When K3Rh(C2O4)2Cl2·4H2O (C2/m) is calculated with r2SCAN meta-GGA, the energy of formation is -1.31 eV per atom.

When Ba2CrF6 (P21/c, #14) is calculated with HSE06 hybrid DFT, the sizes of the largest moments within atomic spheres (Cr) is 3.08 μB.